rev-vdW-DF2 predicts that solid Y(C12H19N2)(C5H5)2 (C12H19N2 has SMILES CC(C)N=C([N-]C(C)C)C1=CC=CC1) (molecular crystal, SG P21/c, 4 f.u./primitive cell) (remark: this method missed its lab check on differences between like compounds; this functional's sublimation energies depend on the pseudopotentials) has a vibrationless sublimation energy Δ_subE at 0 K of 136.6 kJ mol⁻¹, a molar enthalpy of sublimation at T = 298 K, taken as the electronic sublimation energy minus 2RT of 131.7 kJ mol⁻¹, a negative of the intermolecular lattice energy of 142.1 kJ mol⁻¹ and a monomer relaxation energy E(optimized) − E(crystal geometry) of -5.5 kJ mol⁻¹.

r²SCAN gives intermetallic Li2Tl [Cmcm] (at the r2SCAN equilibrium geometry, lattice constants ordered a < c < b) a G/A (ballistic) across (111) of 0.539 ×10¹⁵ S/m².

rev-vdW-DF2 on r²SCAN+rVV10 geometries predicts that Al adatom on free-standing single-layer 1T-PtSe2 with a V_Pt monovacancy (remark: not checked against measurements; a trap on the path costs more to leave; from below, a trap on the path costs more to leave; leaving the opening costs more) has a top-to-bottom penetration barrier (Eb) from the as-landed adsorbed state of 0.21 eV and an Eb(bottom→top) through the sheet, referenced to the landing site of 1.98 eV.

HSE06 (relaxed in HSE06) predicts that F-doped amorphous Ga-Zn-O (one F_O, Ga:Zn = 1:5) (threefold O site in the pristine host, with Ga at 1.80 Å and Zn at 1.89 and 1.98 Å) (remark: a learned potential made the glass; not checked against measurements; one site in one model) has a V_O filling energy per ½F2 (charge 0 vacant, +1 occupied, εF at the CBM, negative if energy is released) of -4.12 eV and a V_O filling energy per ½F2 (charge +2 vacant, +1 occupied, εF at the CBM, negative if energy is released) of -5.04 eV.